First-principles data

α-GaN, (Cd_Ga–Al_Ga) defect complex, charge 0, spin 1/2, about Cs symmetry, nucleus: Ga with 4 N at 1.94 to 1.95 Å, 3.52 Å from the atom with the most spin by PBEsol on HSE06 geometries -> ⁶⁹Ga quadrupolar coupling constant CQ -0.79 MHz, Voronoi atomic spin population ρ -0.001 electrons
beta-Ga2O3 [C2/m], Pb on Ga's site, charge 0, spin 1/2, on the Ga site with 6 O at a mean 2.00 Å, about Cs symmetry, nucleus: Ga with 6 O at 1.92 to 2.10 Å, 5.49 Å from the atom with the most spin, mean of 2 alike by HSE06 hybrid DFT (remark: this charge is never the stable one) -> ⁶⁹Ga quadrupolar coupling constant CQ 12.9 MHz, η 0.18, Voronoi atomic spin population ρ 0.001 electrons, PAW-sphere s spin population of the atom 0.001 electrons